First-principles data

[r2SCAN shifted to the HSE06 gap] LaV3O9 (P21/m): onset of direct absorption at 1 per μm = 4.40 eV, calculated onset above band gap = 0.20 eV, onset of direct absorption at 10 per μm = 4.59 eV, direct absorption at 589 nm = 0.00 per μm, efficiency of an ideal solar cell 0.5 μm thick by direct absorption = 0.0 %
[r2SCAN] Sr2Au2Sn3 (Cmcm, No. 63): unscreened plasma energy of free electrons = 3.53 eV, least unscreened plasma energy over polarisations = 2.76 eV, lowest plasmon = 11.62 eV, sunlight absorbed by an opaque piece = 47 %, daylight through a 10 nm film = 23 %, width of hyperbolic range = 0.00 eV
[r2SCAN+rVV10] Sb2Te2O7 (C2/m): hole mass (along a) = 0.87 m_e, hole mass (along b) = 1.4 m_e, hole mass (normal to the ab plane) = 20 m_e
[r2SCAN] HfNbN (P4/nmm): calculated band gap = 0.00 eV
[r2SCAN+rVV10] CsRbAgP (Ama2, No. 40): distance to the next valence band = 0.42 eV
[r2SCAN+rVV10] KCeFeS3 (Cmcm, No. 63): net magnetic moment = 0.00 μB per atom
[r2SCAN+U] CuMgP4O12 (C2/c, No. 15): energy above hull = 3 meV/atom, density = 3.20 g/cm³
[r2SCAN] LaYAuGa (F-43m, No. 216): elastic constant (C11) = 101 GPa, elastic constant (C12) = 55.6 GPa, elastic constant (C44) = 18.0 GPa
[r2SCAN] MgPd4Pt3 (C2/m, No. 12): formation energy = -0.26 eV per atom
[r2SCAN] Mg3HfCo8 (R3m): field gradient Vzz (Hf) = -2.51 ×10²¹ V/m², field gradient's asymmetry (Hf) = 0.00, quadrupole coupling size (Hf) = 205 MHz, highest NQR line (Hf) = 43.8 MHz
[r2SCAN+U] Rb3Cu2ZnF9 (C2, No. 5): nearest neighbours (Cu–F) = 1.89 Å, nearest neighbours (Zn–F) = 1.98 Å, nearest neighbours (Rb–F) = 2.82 Å
[r2SCAN shifted to the HSE06 gap] Ti2NiPtSn2 (Pm, No. 6): refractive index at long wavelengths = 4.43, electronic permittivity = 19.6, refractive index at 589 nm = 5.73, birefringence at long wavelengths = 0.054, birefringence at 589 nm = 0.506, onset of direct absorption at 1 per μm = 1.31 eV
[r2SCAN] RhPd2Sn4 (R-3m, No. 166): electrons per atom (filled shells, Rh 4d) = 8.5, band centre from the Fermi level (filled shells, Rh 4d) = -2.36 eV, electrons per atom (filled shells, Pd 4d) = 9.3, band centre from the Fermi level (filled shells, Pd 4d) = -3.64 eV, electrons per atom (filled shells, Sn 5s) = 1.5, band centre from the Fermi level (filled shells, Sn 5s) = -7.37 eV
[r2SCAN] Mg3TiRh4 (R-3m): nearest neighbours (Ti–Rh) = 2.57 Å, nearest neighbours (Mg–Rh) = 2.63 Å
[r2SCAN+U+rVV10] C12H18Co3N4O18 (P-1, No. 2): other spins edge below the valence band top = 0.18 eV, other spins edge above the conduction band bottom = 0.01 eV
[r2SCAN+U+rVV10] NH4VO(PO4)·H2O (P2_1, No. 4): elastic constant (C44) = 16.8 GPa, elastic constant (C55) = 10.3 GPa, elastic constant (C66) = 15.4 GPa, elastic constant (C15) = -4.0 GPa, elastic constant (C25) = -0.9 GPa, elastic constant (C35) = 0.0 GPa